Simulation summary

monoclinic Sn₂PdSr₂O₈ [C2/m, No. 12] by GW (G0W0@r2SCAN) → theoretical band-gap energy 4.19 eV